compound	symmetry	theory	shortest Tc–F bond length [Å]	shortest Mg–F bond length [Å]
MgTcF6	P-31c, #163	r²SCAN	1.94	1.99